Ca4SnTe5 in I4/mmm; PBEsol; lowest zone-center optical phonon frequency (negative if imaginary): 26.03 cm-1
HfZr3Si2C6 in P3m1, #156; PET-MAD-S 1.6 (machine-learned potential); lowest zone-center optical phonon frequency (negative if imaginary): 52.10 cm-1
C12H14N4O6Cd in P-1; rVV10; lowest zone-center optical phonon frequency (negative if imaginary): 29.30 cm-1
Al5GaN5As in P1, #1; PET-OMAD-S+D3(BJ) (machine-learned potential); lowest zone-center optical phonon frequency (negative if imaginary): 150.6 cm-1
HfSiO4 in F-43m; r²SCAN; lowest zone-center optical phonon frequency (negative if imaginary): 44.19 cm-1; mean high-frequency relative permittivity: 2.156; mean long-wavelength refractive index: 1.468; optical birefringence (extraordinary minus ordinary): 0.000 [experiment: HfSiO4 (phase not stated): electronic permittivity 3.8]
Nb5Zn in P4/mmm; PBEsol; lowest zone-center optical phonon frequency (negative if imaginary): 51.83 cm-1
tetragonal Heusler MnRh2Sb; HSE06; lowest zone-center optical phonon frequency (negative if imaginary): 95.05 cm-1
Zr4NiPdGe2Si2 in Cm; PET-OMat-S (machine-learned potential); lowest zone-center optical phonon frequency (negative if imaginary): 99.22 cm-1
Ni3Ir in Immm, #71; MACE-MPA-0 (machine-learned potential); lowest zone-center optical phonon frequency (negative if imaginary): -106.5 cm-1
PuIn2 in Fd-3m, #227; LDA; lowest zone-center optical phonon frequency (negative if imaginary): 39.90 cm-1
Mg4PdHg2 in R-3m, #166; PBEsol; lowest zone-center optical phonon frequency (negative if imaginary): 46.04 cm-1
WCoCu in I4mm, #107; PET-OMat-S (machine-learned potential); lowest zone-center optical phonon frequency (negative if imaginary): 170.3 cm-1
Au3Ni5 in I-4m2; MACE-MPA-0 (machine-learned potential); lowest zone-center optical phonon frequency (negative if imaginary): 76.41 cm-1
LaCdGa in P63/mmc, #194; PBEsol; lowest zone-center optical phonon frequency (negative if imaginary): -117.6 cm-1
MgIr2CoC in P4/mmm, #123; SevenNet-l3i5 (machine-learned potential); lowest zone-center optical phonon frequency (negative if imaginary): -216.7 cm-1
Cs2NpCl6 in Fm-3m, #225; r²SCAN (remark: doubtful); lowest zone-center optical phonon frequency (negative if imaginary): -277.9 cm-1
NaMg5 in P6/mmm; HSE06; lowest zone-center optical phonon frequency (negative if imaginary): -67.20 cm-1
SrSc2TiO6 in P4/mmm; MACE-MPA-0 (machine-learned potential); lowest zone-center optical phonon frequency (negative if imaginary): -327.9 cm-1
Ti4PbN2 in Cmcm, #63; PET-OMAD-S (machine-learned potential); lowest zone-center optical phonon frequency (negative if imaginary): 76.72 cm-1
CdPtSn in F-43m, #216; MACE-MPA-0 (machine-learned potential); lowest zone-center optical phonon frequency (negative if imaginary): 119.8 cm-1
CdHg4S2Se3 in Imm2, #44; PET-MAD-S 1.6 (machine-learned potential); lowest zone-center optical phonon frequency (negative if imaginary): 18.98 cm-1
FeCo6Ge in P-6m2, #187; r²SCAN; lowest zone-center optical phonon frequency (negative if imaginary): -703.2 cm-1
MoRuCoAl9 in R3, #146; PET-OMat-S (machine-learned potential); lowest zone-center optical phonon frequency (negative if imaginary): 107.9 cm-1
MgCd3Zn6S10 in Pm; PET-MAD-S 1.6+D3(BJ) (machine-learned potential); lowest zone-center optical phonon frequency (negative if imaginary): 32.17 cm-1